Computed values

Calculations on the Ni_Ge defect in rutile GeO2 (spin magnetic moments of 0 and 1 μB in charge states 0 and -1, respectively) with HISS (remark: such values missed their lab check) yield a Franck–Condon energy EFC in final charge state 0, from the ground-state geometry of initial charge state -1 of 1.04 eV, a Huang–Rhys factor in charge state 0, starting from the geometry of charge state -1 of 15, a ħΩ (charge 0, 0/-1 configuration coordinate) of 62 meV, a Franck–Condon energy EFC in final charge state -1, from the ground-state geometry of initial charge state 0 of 1.11 eV, a Huang–Rhys factor in charge state -1, starting from the geometry of charge state 0 of 16 and a ħΩ (charge -1, 0/-1 configuration coordinate) of 63 meV.
With HISS, we obtain for O on N's site next to a vacancy of Ga in wurtzite GaN [P63mc] (net spin 1 μB at charge -1 and 0 μB at charge -2) (remark: such values missed their lab check) a Franck–Condon energy EFC in final charge state -1, from the ground-state geometry of initial charge state -2 of 0.71 eV, a Huang–Rhys factor in charge state -1, starting from the geometry of charge state -2 of 16, a ħΩ (charge -1, -1/-2 configuration coordinate) of 39 meV, a Franck–Condon energy EFC in final charge state -2, from the ground-state geometry of initial charge state -1 of 0.75 eV, a Huang–Rhys factor in charge state -2, starting from the geometry of charge state -1 of 16 and a ħΩ (charge -2, -1/-2 configuration coordinate) of 42 meV.
Calculations on the Al_i defect in sapphire (Al2O3) (μ_tot(q = -1) = 0 μB, μ_tot(q = -2) = 1 μB, q = -1 in a metastable atomic configuration) with DFT-r2SCAN (remark: a lower electronic state was found; such values missed their lab check) yield a Franck–Condon energy EFC in final charge state -1, from the ground-state geometry of initial charge state -2 of 1.62 eV, a Huang–Rhys factor in charge state -1, starting from the geometry of charge state -2 of 34, a ħΩ (charge -1, -1/-2 configuration coordinate) of 40 meV, a ħΩ (charge -2, -1/-2 configuration coordinate) of 52 meV and a PL FWHM (0 K, hole capture, initial charge -2) of 0.57 eV.
With DFT-HSE06, we obtain for the (P_Si–B_Si) defect complex in α-quartz SiO2 (μ_tot(q = -1) = 1 μB, μ_tot(q = -2) = 0 μB, q = -2 in a metastable atomic configuration) (remark: one charge is never the lowest (negative U); the pair isn't bound at some charges; such values missed their lab check) a Franck–Condon energy EFC in final charge state -1, from the ground-state geometry of initial charge state -2 of 2.27 eV, a Huang–Rhys factor in charge state -1, starting from the geometry of charge state -2 of 48, a ħΩ (charge -1, -1/-2 configuration coordinate) of 43 meV, a Franck–Condon energy EFC in final charge state -2, from the ground-state geometry of initial charge state -1 of 2.27 eV, a Huang–Rhys factor in charge state -2, starting from the geometry of charge state -1 of 72 and a ħΩ (charge -2, -1/-2 configuration coordinate) of 28 meV.
With DD-r2SCAN, we obtain for Sc on Si's site next to interstitial C in 4H-SiC [P63mc] (on the quasi-cubic site of Si, net spin 0 μB at charge +3 and 1 μB at charge +2) (remark: the same atoms are lower as another defect; one charge is never the lowest (negative U); an unsure charge correction; such values missed their lab check) a Franck–Condon energy EFC in final charge state +3, from the ground-state geometry of initial charge state +2 of 0.52 eV, a Huang–Rhys factor in charge state +3, starting from the geometry of charge state +2 of 7.1, a ħΩ (charge +3, +3/+2 configuration coordinate) of 68 meV, a Franck–Condon energy EFC in final charge state +2, from the ground-state geometry of initial charge state +3 of 0.53 eV, a Huang–Rhys factor in charge state +2, starting from the geometry of charge state +3 of 7.1 and a ħΩ (charge +2, +3/+2 configuration coordinate) of 68 meV.
Calculations on the Al_Hf defect in HfZrO4 [Pc] (spin magnetic moments of 1 and 0 μB in charge states 0 and -1, respectively) with DFT-r2SCAN (remark: the same atoms are lower as another defect; from an extrapolated curve; such values missed their lab check) yield a Franck–Condon energy EFC in final charge state 0, from the ground-state geometry of initial charge state -1 of 0.95 eV and a Huang–Rhys factor in charge state 0, starting from the geometry of charge state -1 of 27.
Calculations on the (Cu_i–Sc_Hf) defect complex in monoclinic HfO2 (spin magnetic moments of 1 and 0 μB in charge states +1 and 0, respectively) with DFT-r2SCAN (remark: such values missed their lab check) yield a Franck–Condon energy EFC in final charge state +1, from the ground-state geometry of initial charge state 0 of 1.52 eV, a Huang–Rhys factor in charge state +1, starting from the geometry of charge state 0 of 60, a ħΩ (charge +1, +1/0 configuration coordinate) of 22 meV, a Franck–Condon energy EFC in final charge state 0, from the ground-state geometry of initial charge state +1 of 1.25 eV, a Huang–Rhys factor in charge state 0, starting from the geometry of charge state +1 of 54 and a ħΩ (charge 0, +1/0 configuration coordinate) of 19 meV.
With DFT-r2SCAN, we obtain for the N_O defect in A-La2O3 (spin magnetic moments of 2 and 1 μB in charge states +3 and +2, respectively) (remark: one charge is never the lowest (negative U); such values missed their lab check) a Franck–Condon energy EFC in final charge state +3, from the ground-state geometry of initial charge state +2 of 1.07 eV, a Huang–Rhys factor in charge state +3, starting from the geometry of charge state +2 of 40, a ħΩ (charge +3, +3/+2 configuration coordinate) of 22 meV, a Franck–Condon energy EFC in final charge state +2, from the ground-state geometry of initial charge state +3 of 1.18 eV, a Huang–Rhys factor in charge state +2, starting from the geometry of charge state +3 of 47 and a ħΩ (charge +2, +3/+2 configuration coordinate) of 20 meV.
With HISS, we obtain for the (H_i–O_N) defect complex in β-Si3N4 (N site in a shell of 3 Si, mean radius 1.73 Å, charge states +2 and +1 with net moments of 0 μB and 1 μB respectively) (remark: one charge is never the lowest (negative U); the pair isn't bound at some charges; such values missed their lab check) a Franck–Condon energy EFC in final charge state +2, from the ground-state geometry of initial charge state +1 of 2.19 eV, a Huang–Rhys factor in charge state +2, starting from the geometry of charge state +1 of 37, a ħΩ (charge +2, +2/+1 configuration coordinate) of 56 meV, a ħΩ (charge +1, +2/+1 configuration coordinate) of 43 meV and a PL FWHM (0 K, hole capture, initial charge +1) of 0.64 eV.
With DFT-HSE06, we obtain for the (N_i–Ge_Si) defect complex in Si (μ_tot(q = 0) = 1 μB, μ_tot(q = -1) = 0 μB, q = -1 in a metastable atomic configuration) (remark: such values missed their lab check) a Franck–Condon energy EFC in final charge state 0, from the ground-state geometry of initial charge state -1 of 0.24 eV, a Huang–Rhys factor in charge state 0, starting from the geometry of charge state -1 of 12, a ħΩ (charge 0, 0/-1 configuration coordinate) of 19 meV, a Franck–Condon energy EFC in final charge state -1, from the ground-state geometry of initial charge state 0 of 0.16 eV, a Huang–Rhys factor in charge state -1, starting from the geometry of charge state 0 of 9.1 and a ħΩ (charge -1, 0/-1 configuration coordinate) of 18 meV.
With DFT-r2SCAN, we obtain for the Sb_Ga defect in GaP (spin magnetic moments of 1 and 0 μB in charge states +1 and 0, respectively) (remark: such values missed their lab check) a Franck–Condon energy EFC in final charge state +1, from the ground-state geometry of initial charge state 0 of 0.26 eV, a Huang–Rhys factor in charge state +1, starting from the geometry of charge state 0 of 25, a ħΩ (charge +1, +1/0 configuration coordinate) of 9 meV, a Franck–Condon energy EFC in final charge state 0, from the ground-state geometry of initial charge state +1 of 0.20 eV, a Huang–Rhys factor in charge state 0, starting from the geometry of charge state +1 of 16 and a ħΩ (charge 0, +1/0 configuration coordinate) of 12 meV.
Calculations on the N_i defect in GaAs (spin magnetic moments of 1 and 0 μB in charge states 0 and -1, respectively) with HISS (remark: such values missed their lab check) yield a Franck–Condon energy EFC in final charge state 0, from the ground-state geometry of initial charge state -1 of 0.43 eV, a Huang–Rhys factor in charge state 0, starting from the geometry of charge state -1 of 40, a ħΩ (charge 0, 0/-1 configuration coordinate) of 11 meV, a Franck–Condon energy EFC in final charge state -1, from the ground-state geometry of initial charge state 0 of 0.45 eV, a Huang–Rhys factor in charge state -1, starting from the geometry of charge state 0 of 25 and a ħΩ (charge -1, 0/-1 configuration coordinate) of 17 meV.
With DFT-r2SCAN, we obtain for Fe on Al's site in wurtzite AlN [P63mc] (net spin 4 μB at charge +1 and 5 μB at charge 0) (remark: such values missed their lab check) a Franck–Condon energy EFC in final charge state +1, from the ground-state geometry of initial charge state 0 of 0.52 eV, a Huang–Rhys factor in charge state +1, starting from the geometry of charge state 0 of 6.9, a ħΩ (charge +1, +1/0 configuration coordinate) of 61 meV, a Franck–Condon energy EFC in final charge state 0, from the ground-state geometry of initial charge state +1 of 0.63 eV, a Huang–Rhys factor in charge state 0, starting from the geometry of charge state +1 of 8.2 and a ħΩ (charge 0, +1/0 configuration coordinate) of 67 meV.
Calculations on the Na_Ga defect in β-Ga2O3 [C2/m] (Ga site in a shell of 6 O, mean radius 2.00 Å, charge states 0 and -1 with net moments of 0 μB and 1 μB respectively) with DD-r2SCAN (remark: a lower electronic state was found; such values missed their lab check) yield a Franck–Condon energy EFC in final charge state 0, from the ground-state geometry of initial charge state -1 of 2.67 eV.
With DD-r2SCAN, we obtain for As on O's site in bixbyite In2O3 [Ia-3] (net spin 0 μB at charge +5 and 1 μB at charge +4, in a metastable form at charge +5) (remark: it has rearranged away from the named sites; one charge is never the lowest (negative U); an unsure charge correction; such values missed their lab check) a Franck–Condon energy EFC in final charge state +5, from the ground-state geometry of initial charge state +4 of 1.71 eV.
Calculations on the P_O defect in ZnO (spin magnetic moments of 0 and 1 μB in charge states +1 and 0, respectively) with HISS (remark: one charge is never the lowest (negative U); a lower electronic state was found; from an extrapolated curve; such values missed their lab check) yield a Franck–Condon energy EFC in final charge state 0, from the ground-state geometry of initial charge state +1 of 3.22 eV.